Simulation summary

According to HSE12, the (0 1 0) surface of In2CdCu2Se5 [Cm] (8.3 Å film) has a calculated band gap of 1.72 eV. At the HSE06 level, the (11-20) surface of V2CGe MAX phase (5.9 Å film) shows a calculated band gap of 0.00 eV. Measurements on bulk V2CGe (MAX phase, P63/mmc) find a band gap of 0 eV (a metal, no gap). At the optB88-vdW level, WVNb2C3 [R3m] shows a calculated band gap of 0.00 eV. According to PBEsol, the (1 1 0) surface of CrMo3 [P4/mmm] (6.5 Å film) has a calculated band gap of 0.00 eV. According to HISS+SOC, RuLaSi2 [P2_1/m] has a calculated band gap of 0.00 eV. According to HSE06, the (0 1 0) surface of Ba4PI5 [C2/m] (9.7 Å film) has a calculated band gap of 2.43 eV. According to PBEsol, MoZrO5 [C2/c] has a calculated band gap of 2.02 eV. According to HSE06, the (1 0 0) surface of Zn3Sr [C2/m] (10.6 Å film) has a calculated band gap of 0.00 eV.